{"compound": "Mg₂Rh₄Si₃", "space_group": "Cmce", "method": "r²SCAN", "plasma frequency ω_p [eV]": 3.11, "Fermi velocity v_F (rms) [×10⁵ m/s]": 3.59, "ρλ [×10⁻¹⁶ Ω m²]": 19.8, "minimum plasma frequency [eV]": 2.71, "maximum plasma energy ħω_p [eV]": 3.55, "product of resistivity and electron mean free path along the most favourable axis [×10⁻¹⁶ Ω m²]": 14.8}